{"formula": "surface reaction Mo((CH3)3CN)2(ads) → Mo((CH3)3CN)(ads) + (CH3)3CN(ads) on Mo(111)", "xc": "rev-vdW-DF2", "remark": "this method missed its lab check", "reaction barrier measured from the adsorbed reactant [eV]": 1.25}